Formula	Symmetry	Case	Functional	Ionization potential [eV]
double perovskite Ba2MgTeO6	-	(1 0 0) facet, O-terminated, with 2 Ba beneath, from the bulk band edges	DFT-r2SCAN	4.15
Ag2CdSiTe2Se2	Fmm2	(101) surface, ending in 2 Te over Se, from the bulk band edges	r²SCAN+rVV10	5.21
SrAu2P4	Fddd, orthorhombic	(0 1 3) facet, P-terminated, with P and SrAu2 beneath, from the bulk band edges	DFT-HSE06	4.43
PdP2	C2/c	(110) surface, ending in P over P and Pd, from the bulk band edges	DFT-r2SCAN	5.34